Computed values

rVV10 run on Ta2SrSi2C [P4/mmm] finished: ΔE_f = -0.4 eV per atom
HSE06 run on MgNiGe [P4/nmm] finished: theoretical E_gap = 0.0 eV
HSEsol run on rhombohedral Bi2Se3 [R-3m] finished: theoretical E_gap = 0.7 eV [experimental value: band gap = 0.3 eV (298 K)]
MACE-MPA-0 (machine-learned potential) run on WVSi2C4 [P3m1], at the lattice parameters of NbWSi2C4 finished: min. optical phonon freq. at Γ (imag. as negative) = 48.71 cm^-1
r2SCAN run on ordered Sn0.375Si0.125Ge0.5 [Amm2], (100) biaxial strain, ε = +0.5% finished: V/N = 27 Å3/atom
PET-OMAD-S (machine-learned potential) run on Ga2CuPd [Fm-3m] finished: C11 = 104.3 GPa, C12 = 134.1 GPa, C44 = 27.99 GPa
PBEsol run on AgCuFr2SO3 [Cm] finished: ΔE_f = -0.7 eV per atom
r²SCAN+rVV10 run on ordered MgSi0.5Ge0.5P2 [I-4] finished: hole eff. mass (directional harmonic avg.) = 0.357 m0